Within HSE, La$_2$SeSF$_2$ (Imm2, no. 44) (remark: doubtful: it includes the strain energy of another functional's geometry) is found to have an energy of mixing ΔE$_{mix}$ (reference states: LaSF and LaSeF, both in space group P$\bar{6}$m2) of 6.867 meV atom⁻¹.